Computed values

When a surface Pt atom (bonded to 9 Pt, and to As of the adsorbate; 0.1 Å above the adsorbate-free surface's top heavy atom) beside intact adsorbed AsH3 on pristine Pt(111) (coverage 0.94 per nm²) is calculated with r²SCAN ΔSCF on r²SCAN+rVV10 geometries (remark: its lab check passed, but had no case like this; at best metastable, as a reacted form is lower), the core-level Pt 4f7/2 binding energy (from the Fermi level, calibrated to one measured line) is 71.67 eV, the core-level Pt 4f7/2 binding-energy shift (relative to the substrate's own line) is 0.61 eV, the initial-state part of the Pt 4f7/2 shift (relative to the substrate's own line) is 0.31 eV and the final-state (screening) part of the Pt 4f7/2 shift (relative to the substrate's own line) is 0.30 eV.
We ran r²SCAN ΔSCF on r²SCAN+rVV10 geometries on a Pt atom (bonded to 4 C, and to N of the surface) of intact adsorbed Pt(MeCp)Me3 on bare GaN (10-10) substrate (coverage 1.01 per nm²) (remark: its lab check passed, but had no case like this; partly dissociated, with a bond stretched by over 18%; its calibration, in a metal, may not carry over; at best metastable, as a reacted form is lower; less sure for a transition metal in a compound) and found that its core-level Pt 4f7/2 binding energy (from the vacuum level of the adsorbate-free surface, calibrated to one measured line) is 78.67 eV.